| crystal | symmetry | theory | result | lab value |
|---|---|---|---|---|
| InSbSe3 | R-3 | r2SCAN+rVV10 | volumetric mass density 5.77 g/cc; ΔE vs. competing phases 99 meV per atom; E_coh 3.10 eV/atom | InSbSe3 (α, orthorhombic): density = 6.07 g/cm³ |
| LiC32O4N2H33 | P1 | r2SCAN+D4 | volumetric mass density 1.42 g/cc; ΔE vs. competing phases 195 meV per atom | - |
| ScLiS2 | R-3m | r²SCAN | volumetric mass density 2.69 g/cc; ΔE vs. competing phases -83 meV per atom; E_coh 4.90 eV/atom | - |
| Zn7Mg24GeO32 | Pm-3m | r²SCAN | volumetric mass density 4.42 g/cc; E_coh 4.85 eV/atom | - |
| Cu2HfI6 | P21/c | r2SCAN+D4 | volumetric mass density 5.48 g/cc | - |
| BiTc3Zr4Ba | P4/nmm | r²SCAN | volumetric mass density 7.86 g/cc; ΔE vs. competing phases 6 meV per atom; E_coh 5.63 eV/atom; total density of states (TDOS) at EF 0.64 per eV per atom | - |
| CuPd6La2 | Fm-3m | r²SCAN | volumetric mass density 9.68 g/cc; ΔE vs. competing phases 54 meV per atom; E_coh 4.73 eV/atom; total density of states (TDOS) at EF 0.16 per eV per atom | - |
| Ga2Ta2C | P63/mmc | r2SCAN+rVV10 | volumetric mass density 11.18 g/cc; ΔE vs. competing phases 16 meV per atom; E_coh 6.56 eV/atom; total density of states (TDOS) at EF 0.29 per eV per atom | - |
| Ba4As2Te | I-42d | r2SCAN+rVV10 | volumetric mass density 5.35 g/cc; ΔE vs. competing phases -43 meV per atom; E_coh 4.12 eV/atom | - |
| Sc6S7 | R-3 | r2SCAN+rVV10 | volumetric mass density 3.33 g/cc; ΔE vs. competing phases 81 meV per atom; E_coh 5.75 eV/atom; total density of states (TDOS) at EF 0.39 per eV per atom | - |
| hexagonal GeSb4Te7 | P-3m1 | r2SCAN+D4 | volumetric mass density 6.30 g/cc; ΔE vs. competing phases 4 meV per atom | density = 6.503 g/cm³ (trigonal, calculated from lattice parameters) |
| Lu2S3 | R-3m | rev-vdW-DF2 | volumetric mass density 6.27 g/cc; ΔE vs. competing phases 80 meV per atom | Lu2S3 (rhombohedral, R-3c): density = 6.26 g/cm³ (298 K) |
| Bi6PdLa12Se5 | C2/m | r2SCAN+rVV10 | volumetric mass density 7.37 g/cc; ΔE vs. competing phases 43 meV per atom; E_coh 5.12 eV/atom; total density of states (TDOS) at EF 0.53 per eV per atom | - |
| Zr3UC4 | Cmmm | r²SCAN | volumetric mass density 8.50 g/cc; ΔE vs. competing phases 17 meV per atom; E_coh 7.44 eV/atom; total density of states (TDOS) at EF 0.43 per eV per atom | - |
| V4BaO10 | C2/m | r²SCAN | volumetric mass density 4.27 g/cc; ΔE vs. competing phases 23 meV per atom; E_coh 6.02 eV/atom | - |
| AlKSi2P4 | I-4m2 | r²SCAN | volumetric mass density 2.42 g/cc; E_coh 3.80 eV/atom; total density of states (TDOS) at EF 0.213 per eV per atom | - |